First-principles data

compound & symmetry & case & method & remark & result \\
\hline
Al & Fm-3m & La on Al's site at the coherent twin boundary on (111), relative to its site in the bulk & PBEsol on rescaled r²SCAN geometries (VASP) & not checked against measurements; the reference site may not be converged & segregation energy in a hexagonally stacked layer 0.0 Å from the fault centre -0.152 eV; relative energy of the site with local cubic stacking at a distance of 2.3 Å from the middle of the fault -0.156 eV \\
Ge & Fd-3m & C_Ge at the (111) extrinsic stacking fault, defect charge 0, its bulk site taken as zero & PBEsol on rescaled r²SCAN geometries (VASP) & not checked against measurements & relative energy of the site with local cubic stacking at a distance of 1.2 Å from the middle of the fault -0.003 eV; segregation energy in a hexagonally stacked layer 2.0 Å from the fault centre 0.025 eV; relative energy of the site with local cubic stacking at a distance of 5.3 Å from the middle of the fault -0.011 eV \\
GaAs & F-43m & S substituting for As at the (110) antiphase boundary, after in-plane sliding from the ideal configuration, defect charge +1, with respect to the same defect in the bulk & HSE06 on r²SCAN geometries (VASP) & not checked against measurements; the reference site may not be converged & site energy ΔE with a coordination shell of 1 As and 3 Ga, 1.1 Å from the central plane of the planar defect 0.453 eV; segregation energy at a site with 4 gallium neighbours, 3.0 Å from the fault centre -0.078 eV \\
SiC & F-43m & H interstitial at the (111) intrinsic stacking fault, charge q = +1, vs. its ground-state bulk site on the polar fault's lower-energy side & HSE06 on r²SCAN geometries (VASP) & not checked against measurements; uncertain by about 0.01 eV from the potential step across the fault & relative energy of the site coordinated by 1 C, 2.1 Å from the fault centre towards the cation-terminated face 0.032 eV; relative energy of the site coordinated by 1 C, 4.0 Å from the fault centre towards the cation-terminated face -0.018 eV \\
Si & Fd-3m & Sn_Si at the (111) intrinsic stacking fault, defect charge 0, its bulk site taken as zero & PBEsol on rescaled r²SCAN geometries (VASP) & not checked against measurements & segregation energy in a hexagonally stacked layer 0.4 Å from the fault centre -0.062 eV; segregation energy in a hexagonally stacked layer 2.8 Å from the fault centre -0.046 eV \\
InP & F-43m & Si substituting for P at the (111) coherent twin boundary, polar rotation twin boundary, defect charge -1, with respect to the same defect in the bulk on the lower-energy side & r²SCAN (VASP) & not checked against measurements; uncertain by about 0.005 eV from the potential step across the fault & segregation energy in a hexagonally stacked layer 1.3 Å from the fault centre towards the cation face 0.022 eV; site energy at 2.1 Å from the fault center toward the anion face (cubic stacking) 0.007 eV; segregation energy in a cubic-stacked layer 4.7 Å from the fault centre towards the cation face 0.015 eV; site energy at 5.6 Å from the fault center toward the anion face (cubic stacking) 0.000 eV \\
AlSb & F-43m & Y_Al at the (111) intrinsic stacking fault, defect charge 0, its bulk site taken as zero & r²SCAN (VASP) & not checked against measurements & segregation energy in a hexagonally stacked layer 0.5 Å from the fault centre towards the cation face -0.133 eV; E_site (hexagonal stacking, 3.1 Å from the fault midplane toward the anion face) -0.049 eV; segregation energy in a cubic-stacked layer 4.0 Å from the fault centre towards the cation face -0.090 eV; segregation energy in a cubic-stacked layer 11.2 Å from the fault centre towards the cation face -0.001 eV \\
InSb & F-43m & Cd on In's site at the intrinsic stacking fault on (111), charge -1, relative to its site in the bulk on the polar fault's lower-energy side & r²SCAN (VASP) & not checked against measurements; uncertain by about 0.005 eV from the potential step across the fault & segregation energy in a hexagonally stacked layer 0.5 Å from the fault centre towards the cation face 0.012 eV; E_site (hexagonal stacking, 3.3 Å from the fault midplane toward the anion face) -0.001 eV; segregation energy in a cubic-stacked layer 4.3 Å from the fault centre towards the cation face 0.008 eV; site energy at 7.1 Å from the fault center toward the anion face (cubic stacking) -0.003 eV \\
GaP & F-43m & Bi on P's site at the intrinsic stacking fault on (111), charge 0, relative to its site in the bulk & PBEsol on rescaled r²SCAN geometries (VASP) & not checked against measurements & E_site (hexagonal stacking, 0.4 Å from the fault midplane toward the anion face) -0.048 eV; segregation energy in a hexagonally stacked layer 2.8 Å from the fault centre towards the cation face -0.039 eV \\
Al3Sc & Pm-3m & Ga substituting for Al at the (111) antiphase boundary, displacement vector 1/2[1-10], relative to its bulk site & RPBE on rescaled r²SCAN geometries (VASP) & not checked against measurements & site energy ΔE with a coordination shell of 8 Al and 4 Sc, 1.1 Å from the central plane of the planar defect -0.006 eV; site energy ΔE with a coordination shell of 9 Al and 3 Sc, 1.1 Å from the central plane of the planar defect 0.026 eV; site energy ΔE with a coordination shell of 4 Sc and 8 Al, 3.5 Å from the central plane of the planar defect -0.028 eV \\